Simulation summary

Hf2Sb (I4/mmm) by DFT-PBEsol => mass per unit volume 12.41 g/cc, energy above the convex hull of competing phases 31 meV per atom, N(EF) 0.65 per eV per atom
sodium tin nitride (NaSnN) (P63mc) by r2SCAN+rVV10 => mass per unit volume 4.95 g/cc, atomization energy per atom 3.34 eV/atom